DFT results

According to RPBE ΔSCF on r2SCAN+rVV10 geometries, a surface Cu atom (bonded to 9 Cu, and to N of the adsorbate; 0.2 Å above the adsorbate-free surface's top heavy atom) beside the adsorbed product of the step NMe2* → MeN=CH2* + H* (earlier: NMe2 is adsorbed alone) on bare Cu(111) slab (adsorbed at a surface density of 1.14 × 10¹⁴ per cm²) (remark: its lab check passed, but had no case like this; the product may have lower forms) has a Cu 2p3/2 core-level binding energy (CLBE, Fermi-level reference, aligned to one measured peak) of 932.55 eV and a ΔBE(Cu 2p3/2) vs. the substrate peak of -0.26 eV.